First-principles data

| crystal | system | theory | shortest Sc-H distance [Å] |
|---|---|---|---|
| gaseous ScH3⁺ | doublet, rearranged, cation of: scandium trihydride | ωB97X-D3(BJ) | 1.776 |